DFT results

LaYAl2O6 (R32), Pb substituting for Al, 1 in 8
functional: LDA
cell spin magnetic moment: 1 μ_B
largest single-site spin moment (m_max): 0.139 μ_B

Mo2S2TeSe (P3m1), neutral Se vacancy (site 2 of 2), 36-atom cell
functional: rev-vdW-DF2
remark: doubtful
cell spin magnetic moment: 0.103 μ_B
largest single-site spin moment (m_max): 0.028 μ_B

ordered Ge1.5Si1.5N4 (Cc), B substituting for Ge (site 1 of 3), 1 in 6
functional: GGA-PBE
remark: doubtful
cell spin magnetic moment: 0.500 μ_B
largest single-site spin moment (m_max): 0.051 μ_B

B1 baria, F substituting for O, 1 in 16
functional: r²SCAN
remark: doubtful: the moment doesn't fit the electron count, so bands are partly filled on this k-mesh
cell spin magnetic moment: 0.759 μ_B
largest single-site spin moment (m_max): 0.009 μ_B

Si2GeO6 (C2), Al substituting for Ge, 1 in 4
functional: GGA-PBE
cell spin magnetic moment: 1 μ_B
largest single-site spin moment (m_max): 0.132 μ_B

ordered Al0.5In0.5GaS3 (R3), Ge substituting for Ga (site 1 of 2), 1 in 6
functional: PBE+D3(BJ)
remark: doubtful: the moment doesn't fit the electron count, so bands are partly filled on this k-mesh
cell spin magnetic moment: 0.875 μ_B
largest single-site spin moment (m_max): 0.128 μ_B

ZrSi5N8 (I-4), neutral N vacancy (next to 3 Si), 28-atom cell
functional: GGA-PBEsol
cell spin magnetic moment: 1 μ_B
largest single-site spin moment (m_max): 0.075 μ_B

rutile (titanium(IV) oxide), Nb substituting for Ti, 1 in 8
functional: LDA+U
remark: doubtful: the moment doesn't fit the electron count, so bands are partly filled on this k-mesh
cell spin magnetic moment: 0.528 μ_B
largest single-site spin moment (m_max): 0.087 μ_B

half-Heusler titanium cobalt antimonide, neutral Ti antisite on the Sb site, 24-atom cell
functional: GGA-PBEsol
remark: doubtful
cell spin magnetic moment: 0.997 μ_B

cubic strontium titanium trioxide (Pm-3m), neutral vacant Sr site, 35-atom cell
functional: GGA-PBEsol
cell spin magnetic moment: 1.982 μ_B
largest single-site spin moment (m_max): 0.110 μ_B

ordered GaP0.5As0.5 (P3m1), neutral vacant P site, 36-atom cell
functional: GGA-PBE
remark: doubtful
cell spin magnetic moment: 0.246 μ_B
largest single-site spin moment (m_max): 0.021 μ_B

Sc2InAl3N6 (scandium indium aluminum nitride) (P31m), C substituting for N (next to 3 Al and 1 In), 1 in 18
functional: GGA-PBE
cell spin magnetic moment: 1 μ_B
largest single-site spin moment (m_max): 0.526 μ_B

ordered CdS0.5Se0.5 (R3m), Sb substituting for Se, 1 in 7
functional: PBE+D3
remark: doubtful: the moment doesn't fit the electron count, so bands are partly filled on this k-mesh
cell spin magnetic moment: 0.861 μ_B
largest single-site spin moment (m_max): 0.352 μ_B

ordered GaTe0.5Se0.25S0.25 (P3m1), Hg substituting for Ga (site 3 of 4), 6.25% Hg
functional: revTPSS
remark: doubtful: the moment doesn't fit the electron count, so bands are partly filled on this k-mesh
cell spin magnetic moment: 0.556 μ_B
largest single-site spin moment (m_max): 0.033 μ_B

YNi5 (P6/mmm), Sr substituting for Y, 1 in 6
functional: r²SCAN
remark: doubtful
cell spin magnetic moment: 11.27 μ_B

LiPSe2 (Cc), neutral P vacancy, under +2.4% of biaxial strain in the (100) plane (on the ordered crystal's own axes), 32-atom cell
functional: PBEsol+D3(BJ)
remark: doubtful
cell spin magnetic moment: 0.333 μ_B
largest single-site spin moment (m_max): 0.090 μ_B